Computed values

Compound  Space group  Case  Method  Remark  Result
ordered Ba$_{0.8}$Sr$_{0.2}$O  I4/m, tetragonal  O-site F, Wyckoff position 2b at (0, 0, 0.5)  r2SCAN with HSE06 band edges  -  donor level (1+/0) above E$_{v}$ 3.49 eV; donor level (1+/0) below E$_{c}$ 0.00 eV
ordered BeGe$_{0.5}$Si$_{0.5}$P$_{2}$  I$\bar{4}$, tetragonal  P-site C  hybrid DFT (HSE06)  -  acceptor level (0/1-) above E$_{v}$ 0.06 eV; acceptor level (0/1-) below E$_{c}$ 1.52 eV
tetraindium triselenide  Pnnm, orthorhombic  Se-site As, 4g (0.35, 0.1, 0)  hybrid DFT (HSE06)  -  acceptor level (0/1-) above E$_{v}$ 0.00 eV; acceptor level (0/1-) below E$_{c}$ 0.60 eV
W2SeS3  Pm  F on S's site, site 1b at -0.0 0.5 0.75  r2SCAN+rVV10 with HSE06 band edges  -  donor level (1+/0) above E$_{v}$ 0.80 eV; donor level (1+/0) below E$_{c}$ 0.73 eV; acceptor level (0/1-) above E$_{v}$ 1.27 eV; acceptor level (0/1-) below E$_{c}$ 0.27 eV
antifluorite dicalcium germanide  -  Ge-site Ga  r2SCAN with HSE06 band edges  -  donor level (1+/0) above E$_{v}$ 0.53 eV; donor level (1+/0) below E$_{c}$ 0.50 eV; acceptor level (0/1-) above E$_{v}$ 0.93 eV; acceptor level (0/1-) below E$_{c}$ 0.10 eV
zinc-blende cadmium telluride  F$\bar{4}$3m, cubic  Te-site Cl adjacent to Te-site Cl  DFT (r2SCAN)  the host may rearrange around Cl_Te–Cl_Te(0)  transition level (2+/0) above E$_{v}$ 0.98 eV
Ag$_{3}$NSeO$_{3}$  R3c, rhombohedral  Ag interstitial  r2SCAN with HSE06 band edges  -  donor level (1+/0) above E$_{v}$ 1.77 eV; donor level (1+/0) below E$_{c}$ 0.08 eV
IGZO  P2/m, monoclinic  O-site N adjacent to antisite Zn on the Ga sublattice, ordered alloy phase  hybrid DFT (HSE06)  -  double acceptor level (1-/2-) above E$_{v}$ 2.62 eV; double acceptor level (1-/2-) below E$_{c}$ 0.37 eV